r²SCAN+rVV10 run on Si(110), with one H on each top Si atom, after adsorbing 4.8 HCl per nm², removal of one surface atom as SiCl2(g), 1.25 nm² cell (remark: not checked against measurements; a rebuilt layer, which a real surface needn't reach; an upper bound) finished: energy required for removal at the least strongly held site found, any ligands being taken from the surface = 1.96 eV
rev-vdW-DF2//r²SCAN+rVV10 run on initially bare amorphous InGaZnO4 surface at an adsorbed HBr coverage of 12.0 nm⁻², removal of one surface atom as GaBr3(g), 1.16 nm^2 surface supercell (remark: not checked against measurements; a rebuilt layer, which a real surface needn't reach; an upper bound; one patch of a glass that a learned potential made) finished: energy required for removal at the least strongly held site found, any ligands being taken from the surface = 2.08 eV